Simulation summary

At the r²SCAN level, PtSiS (P213, #198) shows an average net Bader charge per Pt atom of -1.02 e, an average net Bader charge per Si atom of 1.83 e and an average net Bader charge per S atom of -0.82 e.
According to r²SCAN, CaMgP (I4/mmm, #139) has an average net Bader charge per Ca atom of 1.37 e, an average net Bader charge per Mg atom of 1.50 e and an average net Bader charge per P atom of -2.35 e.
According to r²SCAN+rVV10, Li2UAt6 (P-31m, #162) has an average net Bader charge per Li atom of 0.90 e, an average net Bader charge per U atom of 1.86 e and an average net Bader charge per At atom of -0.61 e.
According to r²SCAN, TiVTc2 (Fm-3m, #225) has an average net Bader charge per Ti atom of 1.30 e, an average net Bader charge per V atom of 0.93 e and an average net Bader charge per Tc atom of -1.11 e.
According to r²SCAN+rVV10, Ba4SbN (C2/c, #15) has an average net Bader charge per Ba atom of 0.95 e, an average net Bader charge per Sb atom of -1.93 e and an average net Bader charge per N atom of -1.84 e.
According to r²SCAN, BaZn9Al4 (I4/mcm) has an average net Bader charge per Ba atom of 1.19 e, an average net Bader charge per Zn atom of -0.47 e and an average net Bader charge per Al atom of 0.75 e.
According to r²SCAN, Fe3Ni2Pd3 (Pmmm, #47) has an average net Bader charge per Fe atom of 0.56 e, an average net Bader charge per Ni atom of -0.03 e and an average net Bader charge per Pd atom of -0.54 e.
At the r²SCAN level, Heusler Ru2NbGa shows an average net Bader charge per Ru atom of -0.84 e, an average net Bader charge per Nb atom of 1.36 e and an average net Bader charge per Ga atom of 0.32 e.